Simulation summary

* Ba2AlNbO6 (space group Fm-3m), -2.4% uniaxial strain along [111]: rMS-RPBEl volume 13 Å³/atom